At the RPBE//rev-vdW-DF2 level, the reaction Rh(Me-amd)(CO)2* → Rh(CO)2* + Me-amd* on Rh(111) precovered with 10.2 Si per nm² (1.57 nm² cell, Me-amd: N,N'-dimethylacetamidinate) (remark: the surface itself rearranges; it binds differently on the clean surface) shows an E_TS(covered) − E_TS(clean), both relative to the gas phase of -1.09 eV. At the rev-vdW-DF2 level, the elementary step MoO₂(acac)2(ads) → MoO(acac)2(ads) + O(ads) on Zn-precovered Mo(110) (14.3 Zn per nm²) (1.75 nm² cell, acac: acetylacetonate) (remark: this method missed its lab check on clean surfaces' barriers; it binds differently on the clean surface) shows an E_TS(covered) − E_TS(clean), both relative to the gas phase of 5.48 eV. According to RPBE//rev-vdW-DF2, the reaction Ru(PhEt)(chd)* → Ru(cyclo[C(CHCH3)CHCHCHCHCH])(chd)* + H* on Ru(0001) precovered with 7.5 CO per nm² (1.59 nm² cell, PhEt: ethylbenzene, chd: 1,3-cyclohexadiene) (remark: the barrier may be too high, as the path starts above the reactants' lowest state) has an E_TS(covered) − E_TS(clean), both relative to the gas phase of 1.94 eV. According to rev-vdW-DF2, the surface reaction NH₃(ads) + Cl(ads) → NH₂(ads) + HCl(ads) on Ir(111) bearing 7.8 preadsorbed Cl per nm² (surface cell area 1.03 nm²) (remark: this method missed its lab check on clean surfaces' barriers; the barrier may be too high, as the path starts above the reactants' lowest state; the layer rearranges into a higher form than its reference, and a lower one may exist; the search may have missed a lower arrangement of the layer; it binds differently on the clean surface) has an E_TS(covered) − E_TS(clean), both relative to the gas phase of 0.51 eV.